Simulation summary

Within PBE+D3(BJ), a sheet of InS (indium monosulfide) (lattice parameters set to InSe values) is found to have an ionisation energy of 6.31 eV. Within DFT (PBEsol), a sheet of Sn3MgO4 (remark: doubtful) is found to have an ionisation energy of 5.40 eV. Within r2SCAN+rVV10, a sheet of GeBiSbS4 (+2% biaxial strain in its plane) (remark: doubtful) is found to have an ionisation energy of 5.97 eV. Within LAK, a sheet of InTe is found to have an ionisation energy of 5.57 eV. Within optB86b-vdW, a sheet of BiSbSe₂Te (in-plane εxx = εyy = -1%) is found to have an ionisation energy of 5.70 eV. Within HSE06@PBE, a sheet of MoS₂ (molybdenum disulfide) (in-plane εxx = εyy = -1.2%) is found to have an ionisation energy of 6.01 eV. Within HSE06 hybrid DFT, a sheet of CrI₂ (chromium(II) iodide) is found to have an ionisation energy of 6.10 eV. Within r2SCAN meta-GGA, a sheet of GeSb₂S₄ (remark: doubtful) is found to have an ionisation energy of 5.15 eV. A sheet of HgGeTe₂ (in-plane εxx = εyy = +1.2%) was studied in HSE06 hybrid DFT (remark: doubtful), where its ionisation energy equals 5.30 eV. A sheet of ZnCl₂ (zinc chloride) (in-plane εxx = εyy = +2%) was studied in r2SCAN+D3(BJ), where its ionisation energy equals 8.28 eV. Within DFT (PBEsol), a sheet of ZrAsBr (remark: doubtful) is found to have an ionisation energy of 6.07 eV. A sheet of Sb₂Te₃ (antimony telluride) (in-plane εxx = εyy = +1.5%) was studied in PBE+D3(BJ), where its ionisation energy equals 5.00 eV. Within PW91, a sheet of CdMnCl₄ (in-plane εxx = εyy = +1.2%) is found to have an ionisation energy of 6.80 eV. Within revPBE, a sheet of ordered W₀.₅Mo₀.₅S₂ is found to have an ionisation energy of 5.76 eV. Within DFT (PBEsol), a sheet of BiSbSe₃ is found to have an ionisation energy of 5.56 eV. Within DFT (PBE), a sheet of In₄Te₂SeS (uniaxially strained by +1.5% along a shortest lattice vector) (remark: doubtful) is found to have an ionisation energy of 5.32 eV.